First-principles data

r²SCAN+rVV10 run on gaseous tetrakis(trifluorophosphine)nickel (Ni(PF3)4), P atom (bonded to 3 F and Ni; one of 4 alike), isolated, in vacuum finished: P–F bond length = 1.56 Å, P–Ni bond length = 2.07 Å